First-principles data

According to rev-vdW-DF2//r2SCAN+rVV10, the etch step (*Ge)2(*GeH)SiH + HCl(g) → (*Ge)(*GeH)SiHCl + *GeH (HCl breaking the Si-Ge back bond) on (100) surface of Si₀.₅Ge₀.₅ in the 2×1 reconstruction with one H at each end of every dimer (attack on the 2.38 Å bond of the Si with pre-reaction bonds to H (1.49 Å) and Ge (2.38, 2.39, 2.45 Å), in a cell of 1.22 nm²) (remark: r2SCAN+rVV10 missed its lab check on barriers; a lower path may exist; one random arrangement of the alloy) has a forward barrier from the adsorbed state of 1.27 eV, a transition state energy ETS referenced to the free reactants of 1.07 eV, an energy barrier for the reverse reaction of 1.06 eV and an effective activation energy Ea,eff (greatest rise from any state to any later state) of 1.27 eV.

At the rev-vdW-DF2//r2SCAN+rVV10 level, the reaction O-H* + Pd(acac)2 → O-Pd(acac)* + Hacac (first ligand exchange) on α-cristobalite SiO₂(101) slab with 4.9 single Si–OH groups per square nanometer of surface (1.63 nm² supercell) (remark: not checked against measurements) shows a reactant adsorption energy (negative if bound) of -1.37 eV, an energy of reaction ΔEr (reactants and products both separated) of 1.11 eV, a ΔE from infinitely separated reactants to infinitely separated products for the best of the sites tested of 0.35 eV, an energy of the adsorbed products relative to the separated reactants, prior to desorption of -0.64 eV and an energy cost of releasing the product molecule from the surface into the gas phase of 1.75 eV.

According to HSE06 on r2SCAN+rVV10 geometries, a free-standing (001) slab of polar orthorhombic (Pca21) Hf₀.₅Zr₀.₅O₂ with 3 cation layers (polar axis: c, ordering: alternate Hf and Zr planes, cell area: 26 Å², adsorbed per face: 2 H₂O/cell, positive-to-negative face transfer: 1 H⁺/cell) (remark: not checked against measurements; the bare film is only metastable) has a H₂O adsorption energy per cell relative to the bare film (negative = favorable) of -7.460 eV.

At the binary-encounter-Bethe (BEB) theory on Hartree-Fock orbitals with an ωB97M-V threshold level, gaseous FeH2(CO) (name: carbonyldihydridoiron) (remark: not checked against measurements; a ground state's spin is unsure) shows a total electron ionization cross section at 10 eV of 0.0764 Å².

According to optB88-vdW//rev-vdW-DF2, the reaction Hf(N(CH3)2)3Cp(g) + 2 SiH3Cl(g) → HfSi(s) + SiCl2(g) + 4 C2H4(g) + 3 HCN(g) + 5 H2(g) (remark: this method missed its lab check, putting depositions too far uphill) has an electronic contribution to the reaction energy of 9.47 eV, a ΔG_rxn (200 °C, each gas at 1 bar) of 1.60 eV, a ΔG_rxn (300 °C, each gas at 1 bar) of 0.18 eV and a ΔG_rxn (400 °C, each gas at 1 bar) of -1.24 eV.

According to harmonic transition-state theory on optB88-vdW//rev-vdW-DF2, the reaction H₂* → 2 H* on Si-terminated tetragonal WSi₂(112) precovered with 9.6 N per nm² (surface cell area 1.24 nm²) (remark: the same calculation in rev-vdW-DF2 missed its lab check on clean surfaces' barriers; the surface itself rearranges; the layer rearranges into a lower form than its reference; the layer has a lower arrangement that the search missed; counts from the reactant's rearranged layer; the top may be too high, as its layer is in a higher form than the reactant's; may include a further rebuilding of the surface) has a base-10 logarithm of the forward reaction rate constant in s⁻¹ at 200 °C of -3.9, a base-10 logarithm of the forward reaction rate constant in s⁻¹ at 300 °C of -1.3 and a base-10 logarithm of the forward reaction rate constant in s⁻¹ at 400 °C of 0.4.

At the r2SCAN+rVV10 level, monolayer CuBiP₂Se₆ in the CuInP₂S₆ structure (uniform polarization reversal at fixed lattice, starting with the dipole pointing up, s is the path length over all atoms) (remark: not checked against measurements) shows an energy relative to the start at s = 0.33 Å of 25.1 meV per 10-atom cell, an energy relative to the start at s = 0.71 Å of 62.8 meV per 10-atom cell, an energy relative to the start at s = 1.01 Å of 67.9 meV per 10-atom cell, an energy relative to the start at s = 1.29 Å of 74.2 meV per 10-atom cell, an energy relative to the start at s = 1.79 Å of 52.8 meV per 10-atom cell and an energy relative to the start at s = 2.13 Å of 29.0 meV per 10-atom cell.

At the ωB97M-V/C-PCM//B3LYP-D4 level, the aqueous reaction of water with the AlN model cluster Al(OH)₂(H₂O)-NH₂ that breaks the Al–N bond (hydrolysis in pure water, 3 additional explicit water molecules) (remark: this method missed its lab check; the change with temperature is unreliable; the metal has fewer neighbors than in many solids, so may react far more easily than its film; the metal may hold too few waters; ωB97M-V's barriers on metals are below measured ones) shows a decadic logarithm of the Eyring–Polanyi rate per bond in s⁻¹ at 80 °C in neat water of 7.6 and a decadic logarithm of the Eyring–Polanyi rate per bond in s⁻¹ at 160 °C in neat water of 7.1.

According to HSE06 ΔSCF on r2SCAN+rVV10 geometries, a surface Ga atom (bonded to 3 As, and to Cl of the adsorbate; 0.7 Å below the adsorbate-free surface's top heavy atom) beside intact adsorbed Cl2 on clean In₀.₅Ga₀.₅As(110) (coverage 0.69 × 10¹⁴ cm⁻²) (remark: its lab check passed, but had no case like this; the alloy is an ordered stand-in; at best metastable, as a reacted form is lower) has a binding energy offset of the gallium 2p3/2 photoemission peak from the substrate's own peak of 0.30 eV.

According to r2SCAN meta-GGA, a Cr interstitial in ordered inverse spinel dizinc stannate (space group P4₁22, tetragonal) (remark: this charge state isn't settled) has a shortest Cr–O separation, defect charge +5 of 1.63 Å, a shortest Cr–O separation, defect charge +4 of 1.73 Å and a shortest Cr–O separation, defect charge +3 of 1.90 Å.

According to r2SCAN with semicore states, a Zn atom (bonded to 4 O at 1.95 to 2.03 Å) (the lower in coupling of 2 such) in amorphous In-Zn mixed oxide with a molar In-to-Zn ratio of 1:2 (pristine, quenched model 3) (remark: such values missed their lab check; a learned potential made the glass) has a ⁶⁷Zn quadrupolar coupling constant C_Q of 15.1 MHz.

According to PBEsol on r2SCAN+rVV10 geometries, a wurtzite-structured Al₀.₆₇Sc₀.₃₃N(0001) thin film with ruthenium (0001) top and bottom electrodes shorted together (8 cation planes thick, ordered alloy with zigzag chains of the rarer cation, hcp Ru strained to fit the film, abrupt single-domain model, with 1/3 N removed for each outermost cation at its top interface, polarized toward the top interface) (remark: not checked against measurements; includes any change in the interface's reconstruction) has an energy change from the stoichiometric interface (relative to N2 at 0 K, uncorrected) of 2.55 eV per N removed.

According to LAK on r2SCAN geometries, an In atom (bonded to 6 O; 3.48 Å from the defect) at interstitial H (charge -1; as a hydroxyl; nearest metals Ga at 2.6 Å, Ga at 2.6 Å, Ga at 2.8 Å, Ga at 3.4 Å and Zn at 3.4 Å) in amorphous indium gallium zinc oxide with an atomic ratio of In:Ga:Zn = 2:3:1 (remark: such values missed their lab check, which had only other elements; a learned potential made the glass; it may ionize in a larger cell; metals trap two of the electrons, and in HSE06 such forms are almost never as stable as charge +1) has a ¹¹⁵In NMR quadrupolar coupling parameter C_Q of 205 MHz.

At the HSE06 hybrid DFT level, a Rh-on-Al substitution in rhombohedral perovskite lanthanum aluminium oxide (remark: less sure for a partly filled d or f shell; r2SCAN misplaces the host's 4f levels; the host's gap may be too narrow) shows a transition level ε(+/2+) measured from the VBM of 0.70 eV, a transition level ε(+/2+) measured down from the CBM of 4.78 eV, a transition level ε(0/+) measured from the VBM of 1.45 eV, a transition level ε(0/+) measured down from the CBM of 4.03 eV, a transition level ε(-/0) measured from the VBM of 4.48 eV and a transition level ε(-/0) measured down from the CBM of 1.00 eV.

According to HSE06 hybrid DFT, a Ru interstitial in 2H-molybdenum(IV) telluride (space group P6₃/mmc, hexagonal) has a shortest Ru–Mo separation, defect charge +1 of 2.59 Å, a shortest Ru–Te separation, defect charge 0 of 2.59 Å, a shortest Ru–Mo separation, defect charge -1 of 2.41 Å and a shortest Ru–Mo separation, defect charge -2 of 2.38 Å.

At the HSE06 ΔSCF on r2SCAN+rVV10 geometries level, an N atom (in a molecule with no bond to the surface; bonded to 2 H and N; accepting an H bond from O; one of 2 alike) of intact adsorbed N2H4 on Si(100)-(2×1) with one OH and one H coadsorbed on each dimer in a non-alternating arrangement along the row (coverage 0.85 × 10¹⁴ cm⁻²) (remark: the surface is metastable, as it has a lower form) shows a N 1s binding energy (referenced to the vacuum level of the adsorbate-free surface, calibrated to one measured line) of 405.65 eV.

At the ωB97M-V/SMD//B3LYP-D4 level, the second transition state in the aqueous cleavage of the Si-O bond of Si-OH at a bridgehead of the cage Si(OSiH2O)3SiH (a cluster model of SiO2) by water (helped by H3PO4) (3 further explicit waters, etchant at 1 mol/L, associative path; at this point: Si-O breaks and 2 H transfers) shows a Wiberg bond index of the Si–O bond to the leaving group of 0.50, an intrinsic atomic orbital (IAO) charge on the Si center of 1.88 e and an IAO charge on the leaving O of -0.80 e.

According to HSE06 on r2SCAN geometries, the O atom (of those within 4 Å) whose 1s level changes most at an O vacancy holding one H (charge +1) in amorphous Ga-Zn oxide (Ga:Zn = 1:5) (remark: such values missed their lab check; a learned potential made the glass; some sites include a lasting rearrangement of the glass) has a mean ¹⁷O abs(C_Q), 4 sites bonded to 3 Zn of 4.60 MHz and a mean ¹⁷O abs(C_Q), 3 sites bonded to 4 Zn of 2.73 MHz.

At the RPBE on rescaled rev-vdW-DF2 geometries level, one Pt atom filling a single Zr vacancy 1.1 Å beneath the Si-terminated (021) facet of ZrSi₂ (lattice constants c < a < b) (remark: the same calculation in rev-vdW-DF2 missed its lab check on pure metals) shows a substitution energy E_sub (Pt on the Zr site, elemental solid reference states) of 1.26 eV and an energy of the impurity at this site relative to the same kind of site 4.6 Å deep (negative means more stable here) of -1.30 eV.

According to ωB97M-V/SMD//B3LYP-D4, the aqueous cleavage of the Si-N bond of Si(OSiH3)(NH2)2-NHSiH3 (a cluster model of silicon oxynitride) by water (helped by NH3) (3 further explicit waters, etchant at 1 mol/L, associative path) (remark: this method missed its lab check) has an electronic energy of the reactant complex relative to the isolated reactants of -46.4 kJ mol⁻¹, a ΔE‡_el (separated reactants → TS1, Si-O bond formation) of -21.7 kJ mol⁻¹, a relative electronic energy of the first intermediate (adduct, separated reactants = 0) of -28.3 kJ mol⁻¹, an electronic energy of the hydrogen-transfer transition state (TS2) referenced to the infinitely separated reactants of -24.1 kJ mol⁻¹, an electronic energy of the second intermediate (adduct) relative to the isolated reactants of -40.6 kJ mol⁻¹ and an electronic energy of TS3 (H transfer) relative to the separated reactants of -30.9 kJ mol⁻¹.

According to binary-encounter-Bethe (BEB) theory on G0W0 levels//ωB97X-D3(BJ), gaseous Ta(NtBu)(OH)2 (name: (tert-butylimido)dihydroxotantalum) (remark: not checked against measurements) has a total electron ionization cross section at 8 eV of 0.0804 Å², a total electron ionization cross section at 10 eV of 0.643 Å², a total electron ionization cross section at 12 eV of 1.49 Å², a total electron ionization cross section at 15 eV of 4.15 Å², a total electron ionization cross section at 20 eV of 9.38 Å² and a total electron ionization cross section at 30 eV of 16.6 Å².

At the rev-vdW-DF2//r2SCAN+rVV10 level, the removal of one surface atom as Ti(g) on S-adsorbed TiN(100) (θ = 16.8 S/nm², initially adsorbate-free surface) (0.71 nm² surface cell) (remark: not checked against measurements; a rebuilt layer, which a real surface needn't reach; an upper bound; the slab may be too thin) shows an energy of removal at the most favourable site found, using surface ligands where any are needed of 10.90 eV.

At the HSE06 hybrid DFT level, substitutional Au in diamond (carbon) (charge 0, spin 3/2, about Td symmetry, nucleus: C with 4 C at 1.54 to 1.56 Å, 2.96 Å from the atom with the most spin, mean of 12 alike) shows a principal ¹³C hyperfine coupling constant of smallest magnitude of 3.33 MHz, a middle principal component of the carbon-13 HFC tensor (ordered by magnitude) of 4.38 MHz, a principal ¹³C hyperfine coupling constant of largest magnitude of 4.72 MHz and a core contribution to A_iso(¹³C) of -0.67 MHz.

According to ωB97X-D3(BJ), the transition state of the gas-phase oxidative addition Rh(C2H4)2(acac) + PH3 → RhH(C2H4)2(acac)(PH2) (singlet path; acac: acetylacetonate) has a breaking P–H bond length of 1.80 Å, a Mayer bond order of the breaking P–H bond of 0.42, a length of the developing rhodium–phosphorus bond of 2.41 Å, a forming-bond Rh-P Mayer BO of 0.71, a length of the developing rhodium–hydrogen bond of 1.60 Å and a forming-bond Rh-H Mayer BO of 0.54.